Computed values

Formula  System  Functional  Remark  Result
bare GaP (001) slab with a mixed-dimer 2×4 reconstruction  neutral C atom on P's site, 2.36 nm² surface cell  r2SCAN+rVV10  -  avg. C-host bond length (C in atomic layer 3) 2.02 angstrom; mean length of the C atom's bonds to the host (in the fifth atomic layer) 2.01 Å; mean length of the C atom's bonds to the host (in the seventh atomic layer) 2.02 Å
H-covered Ge(001)-2×1  neutral C atom on Ge's site, 1.28 nm² cell  r2SCAN+rVV10  -  d<sub>avg</sub> of the C–host bonds with C in atomic layer 6 2.10 angstrom; mean length of the C atom's bonds to the host (in the ninth atomic layer) 2.10 Å
clean 2×1 Si(001) with all top-layer sites occupied by antimony  reaction C (adatom) + Sb (top layer) → C (top layer) + Sb (adatom) (incorporation of an adatom), 2.36 nm² surface cell  r2SCAN+rVV10  includes a rearrangement of the surface  average bond length between C in the topmost layer and the host atoms 1.94 angstrom
−3.0% biaxially strained clean GaN(10-10)  neutral C atom on N's site, 1.24 nm² surface cell  r2SCAN+rVV10  -  mean C–host bond length with C in the top atomic layer 1.91 angstrom; average C–host bond length for C in the second atomic layer 1.91 angstrom; avg. C-host bond length (C in atomic layer 3) 1.96 angstrom; mean length of the C atom's bonds to the host (in the fourth atomic layer) 1.92 Å; d<sub>avg</sub> of the C–host bonds with C in atomic layer 6 1.94 angstrom
H-covered Si(001)-2×1, strained by +3.0% in its plane  neutral C atom on Si's site, 2.51 nm² cell  r2SCAN+rVV10  -  mean C–host bond length with C in the top atomic layer 1.99 angstrom; average C–host bond length for C in the second atomic layer 2.00 angstrom; mean length of the C atom's bonds to the host (in the third atomic layer (between the dimer rows)) 2.06 Å; mean length of the C atom's bonds to the host (in the third atomic layer (under a dimer row)) 2.00 Å; mean length of the C atom's bonds to the host (in the fourth atomic layer (between the dimer rows)) 2.05 Å; mean length of the C atom's bonds to the host (in the fourth atomic layer (under a dimer row)) 2.01 Å